DFT results

- monoclinic ordered Hg₀.₅Zn₀.₅Se (Cm), Cm ordered phase, 54% dissimilar pairs: DFT (PBEsol) energy relative to the Cm order with 58% unlike pairs 9.594 meV/atom
- monoclinic ordered Zn₀.₃₇₅Hg₀.₆₂₅Se₀.₅Te₀.₅ (Cm), P1 ordered phase, 58% dissimilar pairs: r2SCAN meta-GGA energy relative to the Cm order with 58% unlike pairs -0.013 meV/atom